Computed values

r2SCAN+rVV10 predicts that the reaction WF6 → WF5* + F* (with further changes of bonds) on disordered RuO2 layer on Ru(0001), with 3.8 OH per nm² (a model of ruthenium's native oxide) (1.57 nm² cell) (remark: this method missed its lab check on barriers; one patch of a glass that a learned potential made) has an apparent barrier (transition state vs. separated reactants) of -0.62 eV.